Ga3P3H2 [R3m], sheet, 1 layer by optB88-vdW (remark: doubtful) → CBM depth below vacuum 2.47 eV
orthorhombic palladium disulfide, two-dimensional crystal, 1 layer by DFT (r2SCAN) → CBM depth below vacuum 4.29 eV